{"formula": "hydroxylated (101) face of α-cristobalite SiO₂ with 4.9 OH nm⁻² present as single silanols", "case": "band of the O-H stretch of weakly hydrogen-bonded OH bonded to Si and Y (one mode per cell) at the reacting site after the step Y-O-H* + HfCl4 → Y-O-HfCl3* + HCl (earlier: YCp3 binds at O-H and loses Cp as CpH, then H2O replaces the grafted group's Cp with OH, releasing CpH (twice)), A_cell = 1.6 nm²", "xc": "r2SCAN+rVV10", "remark": "such values missed their lab check in r2SCAN+rVV10; one OH had gained or lost an atom beforehand, which the equation doesn't show; the product may have lower forms; rough for a hydrogen-bonded group", "anharmonic frequency (Morse estimate) [cm⁻¹]": 3419}
{"formula": "InGaZnO₄ (amorphous, surface OH: 6.9 nm⁻²)", "case": "band of the O-H stretch of hydrogen-bonded OH bonded to two Zn (one mode per cell) at the reacting site before the step O-H* + O-AlCl2* → (O)2AlCl* + HCl (earlier: AlCl3 monomer binds at O-H and loses Cl as HCl), A_cell = 1.2 nm²", "xc": "r2SCAN+rVV10", "remark": "such values missed their lab check in r2SCAN+rVV10; one small patch, and a learned potential made the glass; other bonds also changed, which the equation doesn't show; rough for a hydrogen-bonded group", "anharmonic frequency (Morse estimate) [cm⁻¹]": 3452}
{"formula": "(0001) surface of β-Si₃N₄ bearing 6.0 NH₂ and 6.0 NH per square nanometer", "case": "band of the symmetric N-H stretch of weakly hydrogen-bonded NH2 bonded to Hf and Si (the higher in wavenumber of 2 such; one mode per cell) at the reacting site after the step N-HfCl2(NH2)* + NH3 → N-HfCl(NH2)2* + HCl (earlier: HfCl4 binds at N-H and loses Cl as HCl, then NH3 replaces the grafted group's Cl with NH2, releasing HCl), A_cell = 1.5 nm²", "xc": "r2SCAN+rVV10", "remark": "such values missed their lab check in r2SCAN+rVV10; the product may have lower forms; rough for a hydrogen-bonded group", "anharmonic frequency (Morse estimate) [cm⁻¹]": 3339}